Simulation summary

r2SCAN predicts that orthorhombic ordered Hg₀.₂₅Cd₀.₇₅O (space group Pmn2₁, no. 31) (T = 300 K) has a median mean free path of heat carriers of 4.4 nm, a median vg of heat-carrying phonons of 1.3 km/s and a τ_median of heat-conducting phonons of 3.4 ps.

r²SCAN+rVV10 predicts that Tm₂MgSe₄ spinel (T = 600 K) has a median mean free path of heat carriers of 56 nm, a median vg of heat-carrying phonons of 1.8 km/s and a τ_median of heat-conducting phonons of 23 ps.

r2SCAN predicts that MgZn2TeO6 (space group C2/c) (at 300 K) has a median mean free path of heat carriers of 35 nm, a median vg of heat-carrying phonons of 2.8 km/s and a τ_median of heat-conducting phonons of 11 ps.

r²SCAN+U gives brownmillerite-type Ca₂Cr₂O₅ (T = 600 K) a median mean free path of heat carriers of 5.4 nm, a median vg of heat-carrying phonons of 3.4 km/s and a τ_median of heat-conducting phonons of 1.5 ps.

r2SCAN predicts that tetragonal BaPr₂ZnO₅ (space group I4/mcm, no. 140) (T = 600 K) has a median mean free path of heat carriers of 7.3 nm, a median vg of heat-carrying phonons of 2.6 km/s and a τ_median of heat-conducting phonons of 2.9 ps.

r2SCAN gives monoclinic Hf₂TiNi₂Rh₂As₄ (space group Pm, no. 6) (T = 300 K) a median mean free path of heat carriers of 52 nm, a median vg of heat-carrying phonons of 2.4 km/s and a τ_median of heat-conducting phonons of 18 ps.

r2SCAN predicts that cubic Ra₂MgMoO₆ (space group Fm3̄m, no. 225) (T = 300 K) has a median mean free path of heat carriers of 59 nm, a median vg of heat-carrying phonons of 2.7 km/s and a τ_median of heat-conducting phonons of 19 ps.

r2SCAN predicts that tetragonal Mn₁₁Pd₂₁ (space group P4/mmm, no. 123) (T = 300 K) has a median mean free path of heat carriers of 16 nm, a median vg of heat-carrying phonons of 2.6 km/s and a τ_median of heat-conducting phonons of 5.5 ps.

r2SCAN gives Sr2CdWO6 (space group P21/c) (at 300 K) a median mean free path of heat carriers of 19 nm, a median vg of heat-carrying phonons of 2.5 km/s and a τ_median of heat-conducting phonons of 6.9 ps.

r²SCAN+U gives wurtzite CoO (space group P6₃mc, no. 186) (T = 300 K) a median mean free path of heat carriers of 75 nm, a median vg of heat-carrying phonons of 2.6 km/s and a τ_median of heat-conducting phonons of 25 ps.

r2SCAN gives trigonal Mg₂CdO₃ (space group P3̄m1, no. 164) (T = 600 K) a median mean free path of heat carriers of 5.0 nm, a median vg of heat-carrying phonons of 3.6 km/s and a τ_median of heat-conducting phonons of 2.3 ps.

r2SCAN predicts that chalcopyrite Ga₀.₅Al₀.₅N (T = 300 K) has a median mean free path of heat carriers of 420 nm, a median vg of heat-carrying phonons of 5.3 km/s and a τ_median of heat-conducting phonons of 76 ps.